{"formula": "ordered Mg0.25Cd0.75Te", "sg": "I-42m", "case": "(102) surface, MgCd3Te4-terminated, with MgCd3Te4 beneath, from the bulk band edges", "xc": "HSE", "ionization potential [eV]": 5.9}
{"formula": "CuInTeS", "sg": "I2_12_12_1", "case": "(101) surface, S-terminated, with In beneath, from the bulk band edges", "xc": "r²SCAN+rVV10", "ionization potential [eV]": 5.3}
{"formula": "Ru-In compound RuIn3", "sg": "P4_2/mnm", "case": "(111) surface, In-terminated, with 2 In beneath, from the bulk band edges", "xc": "r²SCAN", "ionization potential [eV]": 4.4}
{"formula": "RuAsTe", "sg": "P2_1/c", "case": "(100) surface, Te-terminated, with Ru beneath, from the bulk band edges", "xc": "HSE", "ionization potential [eV]": 5.4}
{"formula": "bismuth scandium oxide (BiScO4)", "sg": "Cmmm", "case": "(010) surface, O-terminated, with BiScO2 beneath, from the bulk band edges", "xc": "r²SCAN", "ionization potential [eV]": 7.7}
{"formula": "ordered Rb0.5Li0.5Br", "sg": "Cmcm", "case": "(100) surface, RbLiBr2-terminated, with RbLiBr2 beneath, from the bulk band edges", "xc": "HSE", "ionization potential [eV]": 7.0}
{"formula": "strontium tin selenide (Sr4SnSe5)", "sg": "I4", "case": "(130) surface, Sr4SnSe5-terminated, with Sr4SnSe5 beneath, from the bulk band edges", "xc": "HSE", "ionization potential [eV]": 4.3}
{"formula": "yttrium hafnium oxide (Y2HfO5)", "sg": "Cmcm", "case": "(110) surface, terminated by 2 O, with O beneath, from the bulk band edges", "xc": "HSE", "ionization potential [eV]": 6.8}
{"formula": "SnP4O11", "sg": "Cmce", "case": "(010) surface, ending in Sn over 2 O, from the bulk band edges", "xc": "r²SCAN", "ionization potential [eV]": 7.1}
{"formula": "CsSbClF3", "sg": "I-42m", "case": "(100) surface, terminated by 2 F, with Sb2Cl, a half layer of F, a half layer of F and Cs4Cl2 beneath, from the bulk band edges", "xc": "r²SCAN", "ionization potential [eV]": 7.6}
{"formula": "zinc scandium indium selenide (ZnScInSe3)", "sg": "Cmcm", "case": "(041) surface, terminated by a half layer of ScSe4, with In beneath, from the bulk band edges", "xc": "r²SCAN+rVV10", "ionization potential [eV]": 4.9}
{"formula": "lanthanum arsenide (LaAs2)", "sg": "P2_1/c", "case": "(102) surface, LaAs2-terminated, with LaAs2 beneath, from the bulk band edges", "xc": "HSE", "ionization potential [eV]": 3.6}